- (100)-oriented orthorhombic SiO2 surface (space group No. 33), film 5.1 angstroms in thickness: HSE06@PBE ionization potential 9.8 eV [lab value: SiO2 (amorphous): ionisation energy 9.4 eV]
- (010)-oriented monoclinic Al2B2N3P surface (space group No. 8), film 5.4 angstroms in thickness: DFT-PBEsol ionization potential 4.9 eV